Simulation summary

r²SCAN run on tetragonal AsFeLaO, Heᵢ finished: He binding energy (one added atom) = -1.50 eV, relaxation volume of one He interstitial = 7.4 Å^3, difference in total cell magnetic moment (with minus without one interstitial He atom) = 0.00 Bohr magnetons